Calculated properties

| formula | symmetry | case | functional | result |
|---|---|---|---|---|
| tetragonal YPd$_{2}$Ge$_{2}$ | I4/mmm | +1% [100] uniaxial strain, lateral dimensions fixed | HSE06 | lowest optical phonon at the zone centre (negative if imaginary) 77.66 cm⁻¹ |
| triclinic CsRb$_{3}$TlBr$_{5}$ | P1 | - | PBEsol | mean electronic relative permittivity 2.991; long-wavelength refractive index (mean over directions) 1.729 |